DFT results

Compound & Space group & Method & Formation enthalpy [eV per atom] \\
\hline
CaPt₅As & P4/mmm & DFT-r2SCAN & -0.55 \\
NaCuPuS₃ & Cmcm & DFT-r2SCAN & -1.42 \\